r2SCAN meta-GGA run on Ba3Nb2SnO9 (space group P-3m1) finished: E_f = -2.9 eV atom⁻¹
PET-OMat-S (machine-learned potential) run on Be₄Sn₄P₆BiSb (space group P1, #1) finished: E_f = -0.1 eV atom⁻¹